Within r2SCAN+rVV10, TlTi2O4 [No. 71] is found to have a V/N of 14.3 Å³/atom.
Lu3Mg3RhPd2 [No. 189] was studied in PBE, where its volumetric mass density equals 8.13 g/cm³, its signed distance to the hull of all other phases (positive above) equals 10 meV atom⁻¹, its E_coh per atom equals 4.00 eV/atom and its DOS(E_F) equals 0.57 per eV per atom.
Within r2SCAN, Y2NbRu3 [No. 65] is found to have a magnetization M of 0.00 Bohr magnetons per atom.
Within r2SCAN+rVV10, CsLi(N3)2 [No. 11] is found to have a V/N of 17.9 Å³/atom.
Within r2SCAN+rVV10, Rb2Au3GeAs [No. 160] is found to have a volumetric mass density of 7.46 g/cm³, a signed distance to the hull of all other phases (positive above) of 86 meV atom⁻¹, an E_coh per atom of 3.19 eV/atom and a DOS(E_F) of 0.07 per eV per atom.
Within r2SCAN+rVV10, SbCO2I3 [P4/mmm] is found to have a V/N of 30.7 Å³/atom.
Within r2SCAN, BaSrO2 [No. 59] is found to have a V/N of 19.2 Å³/atom.
Within r2SCAN, BaPtP [P213] is found to have a fraction of incident solar radiation absorbed by a flat surface of 58 %, a plasmonic quality factor −ε_1/ε_2 at 800 nm of 0.00, a reflectivity at 800 nm of 35 %, a T_vis (daylight, 10 nm thick film) of 33 %, an absolute reflectance anisotropy between polarizations at 800 nm of 0 points and a principal plasma energy ratio ħω_p,mid/ħω_p,max of 1.